{"compound": "pristine Mo(110)", "system": "TaCl5 adsorbed on a full inhibitor layer of butanethiol (bound by BuSH → C4H9S* + ½ H2; 5.9 per nm²), 1.54 nm² supercell", "method": "optB88-vdW//r2SCAN+rVV10", "remark": "not checked against measurements", "molecular adsorption energy (negative if bound) [eV]": -0.83}
{"compound": "the reaction SiBr2I* → SiBrI* + Br* on Si-terminated tetragonal MoSi2(112)", "method": "RPBE//rev-vdW-DF2", "remark": "the saddle has no imaginary mode on a rigid slab", "activation barrier from the adsorbed reactant [eV]": 0.35}